{"compound": "zinc-blende gallium arsenide", "space_group": "F4̄3m, cubic", "system": "arsenic vacancy (V_As), charge +2, spin 1/2, about C3v symmetry, nucleus: As with 4 Ga at 2.41 to 2.48 Å, 2.41 Å from the atom with the most spin, mean of 3 alike", "method": "PBEsol on HSE06 geometries", "remark": "this charge is never the stable one; the isotropic part lacks core polarization; in a test radical the isotropic part was over 25% off the all-electron value", "isotropic hyperfine coupling to arsenic-75 [MHz]": -1.02, "⁷⁵As anisotropic HFCC (A∥ − A_iso)/2 [MHz]": 5.62}
{"compound": "wurtzite GaN", "space_group": "P63mc", "system": "As on Ga's site, charge +1, spin 1/2, about C3v symmetry, nucleus: As with 4 N at 1.91 to 2.16 Å, part of the defect, 2.16 Å from the atom with the most spin", "method": "HSE06", "remark": "this charge is never the stable one; the isotropic part lacks core polarization; in a test radical the isotropic part was over 25% off the all-electron value", "isotropic hyperfine coupling to arsenic-75 [MHz]": 4373, "⁷⁵As anisotropic HFCC (A∥ − A_iso)/2 [MHz]": 18.0}
{"compound": "α-quartz silica", "space_group": "P3₂21, trigonal", "system": "arsenic substitutional on silicon neighboring an aluminum substitutional on silicon (As_Si–Al_Si), charge -1, spin 1/2, about C1 symmetry, nucleus: As with 4 O at 1.69 to 1.85 Å, part of the defect and with the most spin", "method": "r²SCAN on HSE06 geometries", "remark": "this charge is never the stable one; the isotropic part lacks core polarization; in a test radical the isotropic part was over 25% off the all-electron value", "isotropic hyperfine coupling to arsenic-75 [MHz]": 3925, "⁷⁵As anisotropic HFCC (A∥ − A_iso)/2 [MHz]": 89.4}
{"compound": "diamond cubic silicon", "system": "platinum on a lattice site neighboring arsenic on a lattice site (Pt_Si–As_Si), charge -1, spin 1, about C3v symmetry, nucleus: As with 3 Si at 2.37 Å and 1 Pt at 2.42 Å, part of the defect, 2.42 Å from the atom with the most spin", "method": "HSE06", "remark": "the ground state is unsure; sensitive to the k-mesh; the isotropic part lacks core polarization; in a test radical the isotropic part was over 25% off the all-electron value", "isotropic hyperfine coupling to arsenic-75 [MHz]": -48.7, "⁷⁵As anisotropic HFCC (A∥ − A_iso)/2 [MHz]": -1.41}